Simulation summary

We ran PBE+D3(BJ) on monoclinic AuTeI [P2₁/c] (-1.5% biaxial strain in the (010) plane) and found that its maximum distance from Te to its first-shell neighbors is 2.698 Å and its (010) out-of-plane strain is 1.776 %.

When monoclinic WMoTe₄ [P2₁/m] (-2.4% biaxial strain in the (001) plane) is calculated with rVV10, the maximum distance from Te to its first-shell neighbors is 2.848 Å and the (001) out-of-plane strain is 2.764 %.

When HfPtTe4 [P2/m] (at 4 GPa) is calculated with r²SCAN+D3(BJ), the maximum distance from Te to its first-shell neighbors is 2.852 Å and the volume change is -10.02 %.

We ran DFT-PBEsol on monoclinic CdHg₃Se₂Te₂ [Pm] (-1.2% biaxial strain in the (001) plane) and found that its maximum distance from Te to its first-shell neighbors is 2.827 Å and its (001) out-of-plane strain is 1.047 %.

When monoclinic FeTeS [P2₁/c] (-1% uniaxial strain along [010]) is calculated with DFT-PBE, the maximum distance from Te to its first-shell neighbors is 2.739 Å and the ⟨ε⊥⟩ is 0.150 %.

We ran rev-vdW-DF2 on orthorhombic Mo₃VS₂Te₆ [Pmm2] (-3% biaxial strain in the (010) plane) and found that its maximum distance from Te to its first-shell neighbors is 2.737 Å and its (010) out-of-plane strain is 2.514 %.

When orthorhombic BaNiSTe [Pmm2] is calculated with DFT-PBEsol, the maximum distance from Te to its first-shell neighbors is 2.535 Å.

We ran DFT-PBEsol on monoclinic MgCd₂HgTe₄ [Cm] (-2.4% uniaxial strain along [001]) and found that its maximum distance from Te to its first-shell neighbors is 2.818 Å and its ⟨ε⊥⟩ is 0.821 %.

When monoclinic W₃MoTe₈ [Pm] (at 1.5 GPa) is calculated with PBE+D3(BJ), the maximum distance from Te to its first-shell neighbors is 2.804 Å and the volume change is -2.823 %.

When monoclinic Cd₄S₂SeTe [Pm] (at 1.5 GPa) is calculated with DFT-PBEsol, the maximum distance from Te to its first-shell neighbors is 2.776 Å and the volume change is -2.652 %.

When orthorhombic In₂Sb₂Se₃Te₃ [Imm2] (-3% uniaxial strain along [001]) is calculated with DFT-r2SCAN, the maximum distance from Te to its first-shell neighbors is 3.273 Å and the ⟨ε⊥⟩ is 0.986 %.

When orthorhombic ruthenium ditelluride (+2.4% uniaxial strain along [100]) is calculated with DFT-PBE, the maximum distance from Te to its first-shell neighbors is 2.967 Å and the ⟨ε⊥⟩ is -0.644 %.

We ran DFT-PBEsol on Te [C2/m] (at 2 GPa) and found that its maximum distance from Te to its first-shell neighbors is 3.108 Å and its volume change is -7.713 %.

We ran PBE+D3(BJ) on TiMoTe4 [P21/m] (+1.5% biaxial strain in the (001) plane) and found that its maximum distance from Te to its first-shell neighbors is 2.837 Å and its (001) out-of-plane strain is -1.293 %.

We ran DFT-PBE on AgInSeTe [I212121] (-2.4% biaxial strain in the (001) plane) and found that its maximum distance from Te to its first-shell neighbors is 2.823 Å and its (001) out-of-plane strain is 3.308 %.

When orthorhombic In₈SeSTe₆ [Cmm2] (+1.5% uniaxial strain along [010]) is calculated with DFT-PBE, the maximum distance from Te to its first-shell neighbors is 2.861 Å and the ⟨ε⊥⟩ is -0.297 %.

We ran DFT-r2SCAN on Au3TaS2Te2 [Cmm2] (-0.8% biaxial strain in the (010) plane) and found that its maximum distance from Te to its first-shell neighbors is 2.750 Å and its (010) out-of-plane strain is 0.516 %.

When orthorhombic Cd₂SeTe [Pmn2₁] is calculated with DFT-r2SCAN, the maximum distance from Te to its first-shell neighbors is 2.835 Å.

We ran DFT-r2SCAN on beta-Ag2Te [P21/c] (+1.6% biaxial strain in the (010) plane) and found that its maximum distance from Te to its first-shell neighbors is 3.173 Å and its (010) out-of-plane strain is -1.755 %.

We ran DFT-r2SCAN on Cd3TeS2 [Cmc21] and found that its maximum distance from Te to its first-shell neighbors is 2.831 Å.

When orthorhombic Bi₄O₄TeSe [Cmmm] (+1% uniaxial strain along [010]) is calculated with DFT-r2SCAN, the maximum distance from Te to its first-shell neighbors is 3.940 Å and the ⟨ε⊥⟩ is -0.188 %.

When MnAl2Te4 [Fmm2] is calculated with DFT-PBEsol, the maximum distance from Te to its first-shell neighbors is 2.670 Å.

We ran DFT-PBEsol on Sc4Se3Te3 [C2] and found that its maximum distance from Te to its first-shell neighbors is 2.936 Å.

We ran r²SCAN+D3(BJ) on monoclinic BiSb₃SeTe₅ [Cm] (-2% biaxial strain in the (001) plane) and found that its maximum distance from Te to its first-shell neighbors is 3.223 Å and its (001) out-of-plane strain is 2.170 %.

When monoclinic Zn₂SeTe [Pm] (-0.75% biaxial strain in the (001) plane) is calculated with DFT-r2SCAN, the maximum distance from Te to its first-shell neighbors is 2.641 Å and the (001) out-of-plane strain is 0.426 %.

We ran rev-vdW-DF2 on monoclinic Ge₂BiSb₃Te₈ [Pm] (-2.4% biaxial strain in the (001) plane) and found that its maximum distance from Te to its first-shell neighbors is 3.251 Å and its (001) out-of-plane strain is 2.847 %.

We ran r²SCAN+D3(BJ) on BiSbSeTe2 [P1] and found that its maximum distance from Te to its first-shell neighbors is 3.186 Å.

When monoclinic Pb₆S₃SeTe₂ [C2/m] (+1.6% uniaxial strain along [100]) is calculated with DFT-PBE, the maximum distance from Te to its first-shell neighbors is 3.263 Å and the ⟨ε⊥⟩ is -0.514 %.

When monoclinic BiSbSe₂Te [C2/m] (-2% uniaxial strain along [001]) is calculated with PBE+D3(BJ), the maximum distance from Te to its first-shell neighbors is 3.188 Å and the ⟨ε⊥⟩ is 0.707 %.

When monoclinic Sn₂Ge₂SeTe₃ [Cm] (-1.6% uniaxial strain along [001]) is calculated with DFT-PBE, the maximum distance from Te to its first-shell neighbors is 3.345 Å and the ⟨ε⊥⟩ is 0.597 %.

When monoclinic Sb₂SeTe₂ [C2/m] (+1.5% biaxial strain in the (001) plane) is calculated with DFT-PBEsol, the maximum distance from Te to its first-shell neighbors is 3.191 Å and the (001) out-of-plane strain is -1.194 %.

We ran DFT-PBE on GeSc2Se2Te2 [Pmm2] and found that its maximum distance from Te to its first-shell neighbors is 2.980 Å.